Calculated properties

compound, symmetry, theory, total magnetic moment per atom [μ_B/atom]
Ba2F5IMn, P2_1/m, r2SCAN meta-GGA, 0.0
ZrTiO4, I41/amd, HSE06 hybrid DFT, 0.0